We ran r²SCAN on BiZr2Sc in Cmcm, #63 and found that its density ρ is 7.58 g/cm^3, its cohesive energy per atom is 4.73 eV atom⁻¹ and its D(EF) is 0.576 per eV per atom.
We ran r2SCAN+rVV10 on Sc4SbTe3 in I4/mmm, #139 and found that its density ρ is 5.65 g/cm^3, its decomposition energy ΔEd (compound minus competing phases) is 50 meV atom⁻¹, its cohesive energy per atom is 4.67 eV atom⁻¹ and its D(EF) is 0.578 per eV per atom.
We ran r2SCAN+rVV10 on SnPd2Ba in Pnma, #62 and found that its density ρ is 8.13 g/cm^3, its decomposition energy ΔEd (compound minus competing phases) is 16 meV atom⁻¹, its cohesive energy per atom is 4.35 eV atom⁻¹ and its D(EF) is 0.47 per eV per atom.
When orthorhombic ZnGeN2 in Pna21 is calculated with r2SCAN+rVV10, the density ρ is 6.12 g/cm^3, the decomposition energy ΔEd (compound minus competing phases) is -235 meV atom⁻¹ and the cohesive energy per atom is 4.23 eV atom⁻¹.
We ran r2SCAN+U on W3O8 in Pbam, #55 and found that its density ρ is 8.07 g/cm^3, its decomposition energy ΔEd (compound minus competing phases) is 25 meV atom⁻¹ and its D(EF) is 0.07 per eV per atom.
We ran r2SCAN+rVV10 on Hg6Sb5Br7 in Pa-3, #205 and found that its density ρ is 7.08 g/cm^3, its decomposition energy ΔEd (compound minus competing phases) is -24 meV atom⁻¹ and its cohesive energy per atom is 2.00 eV atom⁻¹.
When BiNiO5As in P-1, #2 is calculated with r2SCAN+U, the density ρ is 6.71 g/cm^3 and the decomposition energy ΔEd (compound minus competing phases) is -12 meV atom⁻¹.
We ran r²SCAN on inverse spinel nickel gallium oxide in Imma, #74 and found that its density ρ is 6.18 g/cm^3, its decomposition energy ΔEd (compound minus competing phases) is -36 meV atom⁻¹ and its cohesive energy per atom is 4.96 eV atom⁻¹.